Calculated properties

Within DFT-HSE06, HfPdNi2Ge2 in P4mm (+1% biaxial strain parallel to (001)) is found to have a N(E) within ~0.2 eV of E_F of 0.665 states/eV per atom. Within DFT-r2SCAN, Mo2BP in P63/mmc is found to have a N(E) within ~0.2 eV of E_F of 0.557 states/eV per atom. YPd2Al in P63/mmc ([11-20]–[1-100] shear strain: +3.38%) was studied in HSE03, where its N(E) within ~0.2 eV of E_F equals 0.484 states/eV per atom, its ΔE vs. the undeformed cell equals 1.340 meV/atom and its shear stress τ equals 0.901 GPa. Within DFT-HSE06, SrIrCuZn in R3m is found to have a N(E) within ~0.2 eV of E_F of 0.317 states/eV per atom and a Fermi-surface average of v_F of 6.158 10⁵ m/s. Co2ZrGe2 in I4/mmm (+1.6% biaxial strain parallel to (110)) was studied in optB88-vdW, where its N(E) within ~0.2 eV of E_F equals 0.654 states/eV per atom. Within DFT-PBEsol, Cu7Te in Fm-3m (same cell size and shape as Pd7Te) is found to have a N(E) within ~0.2 eV of E_F of 0.397 states/eV per atom. Ba2NiZn in R3m was studied in vdW-DF3-opt2, where its N(E) within ~0.2 eV of E_F equals 0.791 states/eV per atom and its Fermi-surface average of v_F equals 3.032 10⁵ m/s. VRuPtAu in Pmmm (-1.5% biaxial strain parallel to (100)) was studied in SOGGA, where its N(E) within ~0.2 eV of E_F equals 0.988 states/eV per atom, its Fermi-surface average of v_F equals 2.753 10⁵ m/s, its spin polarization near the Fermi level equals 48.67 %, its highest spin moment of any atom equals 0.833 μ_B, its ΔE vs. the undeformed cell equals 7.959 meV/atom and its half-trace of the in-plane stress tensor (compression negative) equals -5.997 GPa. Within DFT-r2SCAN, Ti3Co2Ga in P4/mmm is found to have a N(E) within ~0.2 eV of E_F of 0.906 states/eV per atom. Within SG4, Hf2TiSe4Te2 in P3m1 ([11-20]–[0001] shear strain: +4.5%) is found to have a N(E) within ~0.2 eV of E_F of 0.262 states/eV per atom. Within vdW-DF3-opt2, SrMg2PtCd in I4mm is found to have a N(E) within ~0.2 eV of E_F of 0.507 states/eV per atom. Within DFT-PBEsol, TiTa2VC2 in Pm is found to have a N(E) within ~0.2 eV of E_F of 0.373 states/eV per atom, a Voigt–Reuss–Hill shear modulus of 126.2 GPa, a polycrystalline Young's modulus (Hill) of 320.2 GPa, an orientationally averaged unscreened plasma frequency of 3.249 eV, an orientationally averaged ρλ figure of merit of 18.49 10⁻¹⁶ Ω m² and a Poisson's ratio from the Hill-averaged bulk and shear moduli of 0.269.